Formula & Space group & Case & Theory & Remark & Result \\
\hline
Ti2SSeTe2 & #160 & - & HSE & - & CBM effective mass 0.84 mₑ \\
ScLuAsTe & #160 & - & AM05 & - & E_f -1.32 eV per atom \\
Ga2PBi & #156 & - & GGA-PBEsol & without LO-TO splitting & highest Γ-point phonon frequency 328 cm⁻¹ \\
Be2KBO3F2 & #155 & (10-10)-plane biaxial strain: -0.75% & r²SCAN & without LO-TO splitting & highest Γ-point phonon frequency 1322 cm⁻¹ \\